Simulation summary

An O atom (bonded to 3 Al at 1.78 to 1.93 Å; 4.3 Å from the defect's centre; 5.1 Å into the amorphous Al2O3 from the other interface) at an O vacancy (charge +2; 4.2 Å into the amorphous Al2O3 from the interface) in a stack of amorphous HfO2 on amorphous Al2O3 was studied in PBEsol ΔSCF on HSE06 geometries (remark: atoms' shifts narrowly missed their lab check; one small model of the interface; includes a wider rearrangement of the stack), where its ΔBE(O 1s) vs. the interior mean of defect-free amorphous Al₂O₃ equals 0.88 eV, its O 1s initial-state shift with respect to the average binding energy in the interior of the amorphous Al₂O₃ without the defect equals 0.88 eV and its O 1s final-state shift, referenced to the mean peak position in the interior of the pristine amorphous Al₂O₃ equals 0.00 eV.
Within r2SCAN ΔSCF on r2SCAN+rVV10 geometries, an O atom (in HO2; bonded to O, and to 3 La of the surface) of the adsorbed product of the step OH* + H2O2 → OOH* + H2O on hydroxylated (0001) surface of hexagonal La₂O₃ with 10.0 OH groups per nm² (adsorbate coverage of 0.83 per nm²) (remark: not checked against measurements; one of several forms of this termination; the surface is metastable, as it has a lower form; the product may have lower forms; a little less sure, as it converged slowly) is found to have an O 1s BE shift (ref. O bound to H and O in H₂O₂ gas) of -5.68 eV and a screening part of the O 1s BE shift vs. the O with H and O neighbors in gaseous H₂O₂ of -3.09 eV.
An O atom (in C2H4O; bonded to C, and to Ti of the surface) of reacted MeCHO (turned into C2H5O2 (with OH from the slab, on Ti)) on hydroxylated anatase TiO2(001), with 4.7 terminal OH per nm² (coverage 0.78 per nm²) was studied in HSE06 ΔSCF on r2SCAN+rVV10 geometries (remark: not checked against measurements; the real surface's full reconstruction is left out; other products may be lower), where its core-level O 1s binding-energy shift (relative to O bonded to C in gaseous MeCHO) equals -1.93 eV.
Within RPBE ΔSCF on r2SCAN+rVV10 geometries, an O atom (bonded to C and Ge) of intact adsorbed Ge(OMe)4 on bare Cu(111) (coverage 1.14 per nm²) (remark: not checked against measurements; at best metastable, as a reacted form is lower; the hole is probably overscreened in this small cell) is found to have a core-level O 1s binding-energy shift (relative to O bonded to C and Ge in gaseous Ge(OMe)4, after adding the adsorbate-free surface's work function) of -2.04 eV.